First-principles data

HSE06 on r2SCAN+rVV10 geometries predicts that 8-formula-unit perovskite BaTiO3 supercell with 1 K for Ba and 1 Ta for Ti (a single unstressed quasi-random cell) (remark: not checked against measurements) has an energy of formation from the perovskites, 0.875 BaTiO3 + 0.125 KTaO3 of 23.2 meV per formula unit.